We ran SOGGA on LaCuZn2Ge (lanthanum copper zinc germanide) in Imm2, orthorhombic and found that its volume is 18.0 Å³ per atom.